* α-cristobalite SiO2(101) with 4.9 single silanols per nm², band of the torsion of OH bonded to Si (one mode per cell) at the reacting site before the step O-HfI3* + NH3 → O-HfI2(NH2)* + HI (earlier: HfI4 binds at O-H and loses I as HI), 1.6 nm² cell: r2SCAN+rVV10 (remark: such values missed their lab check in r2SCAN+rVV10) harmonic frequency 458 cm^-1, ν̃_harm with H replaced by ²H 328 cm^-1